{"formula": "amorphous In-Ga oxide (In:Ga = 1:1)", "case": "O atom (bonded to 1 In and 2 Ga at 1.83 to 2.16 Å) (the higher in coupling of 2 such), defect-free, quenched sample 6", "xc": "HSE06 on r2SCAN geometries", "remark": "such values missed their lab check; a learned potential made the glass", "quadrupole coupling C_Q of ¹⁷O [MHz]": 5.89}
{"formula": "amorphous In-Ga-Zn oxide (In:Ga:Zn = 1:4:1)", "case": "O atom (neighbours Ga at 1.83 Å (which has 4 O), Ga at 1.96 Å (4 O), Zn at 1.98 Å (4 O); 2.56 Å from the defect) at an O vacancy holding one H (charge +1; as H on metal; the missing O was bonded to 2 Ga and 1 Zn; nearest metals Zn at 1.6 Å, Ga at 1.7 Å, Ga at 3.1 Å, Ga at 3.1 Å and Ga at 3.3 Å)", "xc": "LAK on r2SCAN geometries", "remark": "such values missed their lab check; a learned potential made the glass", "quadrupole coupling C_Q of ¹⁷O [MHz]": 4.77, "field-gradient asymmetry η": 0.20}
{"formula": "amorphous InGaZnO_x (In/Ga/Zn molar ratio 1/3/6)", "case": "O atom (bonded to 2 Ga and 1 Zn; 3.41 Å from the defect) at an O vacancy (charge 0; the missing O was bonded to 1 Ga and 3 Zn; nearest metals Zn at 1.4 Å, Ga at 1.6 Å, Zn at 2.4 Å, Zn at 2.6 Å and Zn at 3.3 Å)", "xc": "HSE06 on r2SCAN geometries", "remark": "such values missed their lab check; a learned potential made the glass; includes a lasting rearrangement of the glass", "quadrupole coupling C_Q of ¹⁷O [MHz]": 5.65}
{"formula": "amorphous indium-zinc oxide (1:3 In:Zn)", "case": "O atom (bonded to 2 In and 2 Zn; 2.64 Å from the defect) at interstitial H (charge -1; as H on metal; nearest metals Zn at 1.7 Å, In at 1.9 Å, Zn at 2.2 Å, In at 2.5 Å and Zn at 2.9 Å)", "xc": "r²SCAN", "remark": "such values missed their lab check; a learned potential made the glass; usually not the lowest form at this charge", "quadrupole coupling C_Q of ¹⁷O [MHz]": -2.43, "field-gradient asymmetry η": 0.76}